First-principles data

Crystal; System; Theory; Remark; BE(Ge 3d5/2) relative to E_vac of the surface prior to adsorption (single-line experimental calibration) [eV]; Ge 3d5/2 binding energy shift relative to the substrate peak [eV]
germanium (100) surface (2×1) whose dimers each carry one hydrogen atom and one OH group, with all the groups on the same side of the row; "surface Ge atom (bonded to 3 Ge, and to Cl of the adsorbate; 1.7 Å below the adsorbate-free surface's top heavy atom) beside reacted HCl (split into Cl (on Ge) and H2O (with OH from the slab, with no bond to the surface)), surface coverage 0.78 nm⁻²"; PBEsol ΔSCF on r2SCAN+rVV10 geometries; "a 3p hole stands in for the 3d one; other products may be lower"; 34.46; 0.59